1. P63mc ZnO containing 2.6×10²¹ cm⁻³ of Mo_Zn substitutional defects (6.25% of Zn sites), periodic neutral impurities, r2SCAN lattice of the undoped host, spin-orbit coupling neglected: TASK on r²SCAN geometries (remark: the same calculation in HSE06 missed its lab check; dopant states pin the Fermi level, so the carrier count is an estimate) calculated doping-induced band gap change between the host-like band edges -0.019 eV
2. heavily arsenic-doped Si3Ge (P-4m2) with 12.5% germanium-site substitution (1.5×10²¹ cm⁻³), ordered alloy, periodic dopants in charge state q = 0, undoped lattice parameters from r2SCAN, w/o SOC: HSE06 on r²SCAN geometries (remark: this method missed its lab check) calculated doping-induced band gap change between the host-like band edges -0.161 eV
3. Ge (Fd-3m) with N on 0.463% of the Ge sites (2.0×10²⁰ cm⁻³), periodic array of neutral dopants, at the undoped r2SCAN lattice, no spin-orbit coupling, conduction band edge taken at L: r2SCAN meta-GGA (remark: not checked against measurements; the band edge that is followed isn't the host's outermost in this method) calculated doping-induced band gap change between the host-like band edges 0.049 eV
4. InAs (F-43m) with 6.25% of the In atoms replaced by Tl (1.1×10²¹ cm⁻³), ordered doping with neutral centers, lattice parameters constrained to undoped r2SCAN+rVV10 values, excluding spin-orbit coupling: LAK on r²SCAN geometries (remark: the same calculation in HSE06 missed its lab check) calculated doping-induced band gap change between the host-like band edges -0.125 eV